First-principles data

NpIn$_{3}$ in Pm$\bar{3}$m, no. 221, 237Np Mössbauer spectroscopy
functional: DFT (r2SCAN)
isomer shift against NpAl2 (Np): 17 mm/s

Ba2Al2Sn5 in P4/mmm
functional: DFT (r2SCAN)
interband ε2 (0.5 eV): 88
interband ε2 (0.75 eV): 58
interband ε2 (1 eV): 45
interband ε2 (1.25 eV): 38
interband ε2 (1.5 eV): 34
interband ε2 (2 eV): 21